DFT results

[DFT (r2SCAN)] magnesium zinc mercury sulfide Mg2ZnHgS4 in P-42m: hole effective mass (harmonic mean over directions) = 0.602 m_0
[PET-OMat-S (machine-learned potential)] β-TeO3, +0.8% uniaxial strain along [0001]: total energy per atom referenced to zero strain = 0.390 meV atom⁻¹, stress along the uniaxial loading direction (positive for tension) = 1.260 GPa
[DFT-PBEsol] InAlGa2O6 in Cm: hole effective mass (harmonic mean over directions) = 2.849 m_0, GH = 65.33 GPa, isotropic Young's modulus in the Voigt–Reuss–Hill (VRH) scheme = 172.1 GPa, highest Γ-point phonon frequency of the simulation cell = 728.2 cm⁻¹, enthalpy of mixing ΔH_mix from the Cm end members InAl3O6 and InGa3O6 = -0.144 meV atom⁻¹, ν (Hill average) = 0.317
[PET-MAD-S 1.6 (machine-learned potential)] RuCuZn2 intermetallic in Fm-3m: average volume per atom = 13 Å³/atom